| formula | case | theory | remark | quadrupole coupling constant C_Q of ¹¹⁵In [MHz] | η (EFG) |
|---|---|---|---|---|---|
| low-density amorphous InGaZnO4 (5.53 g/cm³) | In atom (bonded to 5 O and 1 H; to 5 O without the defect; 2.07 Å from the defect) at an O vacancy holding one H (charge +1; as H on metal; the missing O was bonded to 3 In and 1 Ga; nearest metals Ga at 1.9 Å, In at 2.2 Å, In at 2.4 Å, In at 2.6 Å and Zn at 3.3 Å) | r2SCAN | such values missed their lab check, which had only other elements; a learned potential made the glass; includes a lasting rearrangement of the glass; the sign means little, as η is near 1 | -247 | 0.99 |